With HSE06-D3(BJ)//r2SCAN+rVV10, we obtain for the reaction O-H* + Zr(NMe2)4 → O-Zr(NMe2)3* + HNMe2 (Zr(NMe2)4 = tetrakis(dimethylamido)zirconium) at a full inhibitor layer of acetic acid (bound by AcOH + OH* → C2H3O2* + H2O; 3.4 per nm²) on OH-terminated amorphous SiO2 (4.1 OH nm⁻²) (1.45 nm² surface unit cell) (remark: not checked against measurements; from a constrained structure, not a true saddle; one patch of a glass that a learned potential made; the slab has a lower form) an energy of the transition state with respect to the separated reactants of 0.23 eV and an activation barrier from the adsorbed state of 1.23 eV.